{"formula": "rhombohedral ordered ScSe₀.₈S₀.₂(01-18) surface", "sg": "R-3m, rhombohedral", "xc": "DFT-r2SCAN", "work function φ [eV]": 3.1}
{"formula": "TiVW2", "sg": "Immm", "case": "(100) surface", "xc": "DFT-r2SCAN", "work function φ [eV]": 3.9}
{"formula": "rhombohedral Sb₃Sn(02-21) surface", "sg": "R-3m, rhombohedral", "xc": "r²SCAN+rVV10", "work function φ [eV]": 4.8}
{"formula": "orthorhombic BMoW(131) surface", "sg": "Fmmm, orthorhombic", "xc": "DFT-PBEsol", "work function φ [eV]": 4.8}
{"formula": "tetragonal Co₂Ga₄Tc(111) surface", "sg": "P4/mmm, tetragonal", "xc": "DFT-r2SCAN", "work function φ [eV]": 4.2}
{"formula": "orthorhombic Ir₂YZr₃(010) surface", "sg": "Pmc2₁, orthorhombic", "xc": "DFT-r2SCAN", "work function φ [eV]": 3.0}
{"formula": "Chevrel-phase Mo₆NaSe₈(01-12) surface", "xc": "DFT-r2SCAN", "work function φ [eV]": 5.2}
{"formula": "orthorhombic AlCHf₃(130) surface", "sg": "Cmcm, orthorhombic", "xc": "DFT-r2SCAN", "work function φ [eV]": 4.0}
{"formula": "tetragonal Co₄Pd₃(001) surface", "sg": "I4/mmm, tetragonal", "xc": "DFT-r2SCAN", "work function φ [eV]": 4.8}
{"formula": "orthorhombic NdNiSi₂(131) surface", "sg": "Cmcm, orthorhombic", "case": "no spin", "xc": "DFT-r2SCAN", "work function φ [eV]": 3.8}
{"formula": "hexagonal CaGaGe(11-28) surface", "sg": "P6₃/mmc, hexagonal", "xc": "DFT-r2SCAN", "work function φ [eV]": 3.9}
{"formula": "Hf2Ni3P3", "sg": "Pnma", "case": "(001) surface, no spin", "xc": "DFT-r2SCAN", "work function φ [eV]": 4.5}
{"formula": "Cu3In", "sg": "P63/mmc", "case": "(0001) surface", "xc": "DFT-r2SCAN", "work function φ [eV]": 4.6}
{"formula": "Ti2Pt", "sg": "I4/mmm", "case": "(001) surface", "xc": "DFT-r2SCAN", "work function φ [eV]": 4.5}
{"formula": "trigonal Cd₂Na₇(20-23) surface", "sg": "P-3m1, trigonal", "xc": "r²SCAN+rVV10", "work function φ [eV]": 2.7}
{"formula": "SrAg2Bi2", "sg": "P4/nmm", "case": "(111) surface", "xc": "DFT-r2SCAN", "work function φ [eV]": 4.0}